[r2SCAN] Ga2O3 (gallia) in C2/m, interstitial N diffusion, β-phase, 1+ charge state, unpaired electrons: 2 (remark: If the spin changes on the way, to 0 unpaired electrons, the barrier in r2SCAN could be as low as 1.16 eV, or lower if opposite spins part; If the spin changes on the way, to 0 unpaired electrons, the barrier in HSE06 could be as low as 1.17 eV, or lower if opposite spins part; In r2SCAN, in the smaller cell, this record's own spin lies at only 1.11 eV at the highest saddle of the path with 0 unpaired electrons): barrier to migration in the [0 1 0] direction = 1.80 eV, upper bound to the energy barrier for 2D migration in the (2 0 -1) plane = 2.76 eV, upper bound on the 3D migration barrier = 2.85 eV
[HSE06] MgO (magnesia) in Fm-3m, interstitial Mn diffusion, rock-salt, 2+ charge state, unpaired electrons: 5: three-dimensional migration energy = 0.69 eV
[r²SCAN+U on a learned potential's paths] Mg2Mn(PO4)2 in P21/c, Mg vacancy (Va_Mg) diffusion, ion charge: 2, path: the easiest: migration barrier = 2.03 eV
[HSE06] BeO (beryllia) in P63mc, interstitial P diffusion, wurtzite, 5+ charge state (remark: In r2SCAN another form that isn't compact lies up to 0.1 eV below the one that the barrier counts from): migration barrier in the (0 0 1) plane = 3.23 eV
[r²SCAN on a learned potential's paths] Sc5Si3 in P63/mcm, Sc vacancy (Va_Sc) diffusion, path: the easiest: migration barrier = 1.28 eV
[r²SCAN on a learned potential's paths] Ni3N (nickel nitride) in P6322, N vacancy (Va_N) diffusion, path: the easiest: migration barrier = 1.26 eV
[r²SCAN on a learned potential's paths] BaSc2(SeO3)4 in P-1, Ba vacancy (Va_Ba) diffusion, ion charge: 2, path: the easiest: migration barrier = 0.92 eV
[HSE06 on a learned potential's paths] MgZn7Se8 in F-43m, interstitial Mg diffusion, ion charge: 2, path: the easiest: migration barrier = 0.82 eV